C on Si's site with added H near the interface of nitrided SiO2 on 4H-SiC(11-20), 6.8 Å into the 4H-SiC from interface 1 by r2SCAN meta-GGA (remark: one site in one model; not checked against measurements) → binding energy (positive if bound) relative to interstitial H 6.8 Å into the 4H-SiC, Fermi level at the CBM of 4H-SiC 0.94 eV